Calculated properties

| compound | symmetry | functional | result |
|---|---|---|---|
| Li3PS2O2 | Fmm2, orthorhombic | DFT-PBEsol | highest zone-centre vibration of the computed cell 990.7 cm⁻¹ |
| Y2Sc4InGaC2 | I4/mmm, tetragonal | DFT-HSE06 | highest zone-centre vibration of the computed cell 551.2 cm⁻¹; energy of mixing from YSc2InC and YSc2GaC in the P4/mmm structure 3.164 meV/atom; Poisson's ratio (Hill average) 0.164; longitudinal speed of sound in a polycrystal 6.696 km/s; transverse speed of sound in a polycrystal 4.243 km/s; elastic Debye temperature 512.4 K |
| Pt4TiSi3 | Cmm2, orthorhombic | PET-OMat-S (machine-learned potential) | highest zone-centre vibration of the computed cell 326.2 cm⁻¹ |
| YScAlInN4 | P2/m, monoclinic | DFT-HSE06 | highest zone-centre vibration of the computed cell 654.8 cm⁻¹; energy of mixing from YSc2InN4 and YAl2InN4 in the P2/m structure 15.90 meV/atom |
| CsK2HSe2O8 | Cm, monoclinic | DFT-PBEsol | highest zone-centre vibration of the computed cell 1639 cm⁻¹ |
| Sn3HgMg4S6Te2 | I4mm, tetragonal | PET-OMat-S (machine-learned potential) | highest zone-centre vibration of the computed cell 330.8 cm⁻¹ |
| NiPd3Si4 | I4mm | SevenNet-0 (machine-learned potential) | highest zone-centre vibration of the computed cell 361.1 cm⁻¹ |
| GeScBiTe4 | I-4m2, tetragonal | PET-OMat-S (machine-learned potential) | highest zone-centre vibration of the computed cell 222.7 cm⁻¹ |
| NbVW2O10 | C2 | PET-OMat-S (machine-learned potential) | highest zone-centre vibration of the computed cell 951.9 cm⁻¹ |
| ordered KI1.5Br0.5 | C2/m, monoclinic | DFT-r2SCAN | highest zone-centre vibration of the computed cell 164.1 cm⁻¹ |
| ordered Zn0.5Cd0.5N6 | P1, triclinic | PET-OMAD-S (machine-learned potential) | highest zone-centre vibration of the computed cell 2240 cm⁻¹ |
| Sc3FeAg2 | Cmmm, orthorhombic | SevenNet-0 (machine-learned potential) | highest zone-centre vibration of the computed cell 229.9 cm⁻¹ |
| Mg2AlGa3O8 | Cm, monoclinic | DFT-PBEsol | highest zone-centre vibration of the computed cell 711.5 cm⁻¹; energy of mixing from MgAl2O4 and MgGa2O4 in the R3m structure -4.917 meV/atom; hole mass (harmonic mean over directions) 2.083 m_e |
| YScTa2O8 | P2, monoclinic | DFT-PBEsol | highest zone-centre vibration of the computed cell 810.3 cm⁻¹; median energy of the optical transitions 7.755 eV; energy of mixing from YTaO4 and ScTaO4 in the P2/c structure 21.51 meV/atom |
| Ni7RuSi12 | C222 | MACE-MPA-0 (machine-learned potential) | highest zone-centre vibration of the computed cell 416.2 cm⁻¹ |
| CsRbPdH2 | Cmcm, orthorhombic | MACE-MPA-0 (machine-learned potential) | highest zone-centre vibration of the computed cell 1652 cm⁻¹; energy of mixing from Cs2PdH2 and Rb2PdH2 in the I4/mmm structure 4.789 meV/atom |
| W2C3 | Imm2 | PET-MAD-S 1.6 (machine-learned potential) | highest zone-centre vibration of the computed cell 769.0 cm⁻¹ |
| Pb4Cd2O4BrCl3 | P1, triclinic | rVV10 | highest zone-centre vibration of the computed cell 460.2 cm⁻¹; energy of mixing from Pb2CdO2Cl2 and Pb2CdO2Br2 in the C2/m structure 1.932 meV/atom |
| ordered LaAl0.25Ga0.75 | C2/m, monoclinic | PET-OMAD-S (machine-learned potential) | highest zone-centre vibration of the computed cell 258.6 cm⁻¹; energy of mixing from LaAl and LaGa in the Cmcm structure -19.04 meV/atom |
| H2Al2TeSeO10 | C2, monoclinic | DFT-PBEsol | highest zone-centre vibration of the computed cell 3593 cm⁻¹ |
| Ba6Al3InO12 | Amm2 | MACE-MPA-0 (machine-learned potential) | highest zone-centre vibration of the computed cell 677.4 cm⁻¹ |
| Al5BN6 | P-62m, hexagonal | rVV10 | highest zone-centre vibration of the computed cell 1021 cm⁻¹ |
| CuAu3InSb | R3m | PET-MAD-S 1.6 (machine-learned potential) | highest zone-centre vibration of the computed cell 218.3 cm⁻¹ |
| Tl2TeCl4IBr | I4, tetragonal | PET-OMat-S (machine-learned potential) | highest zone-centre vibration of the computed cell 254.4 cm⁻¹; energy of mixing from Tl2TeCl4I2 and Tl2TeCl4Br2 in the I4/m structure 1.897 meV/atom |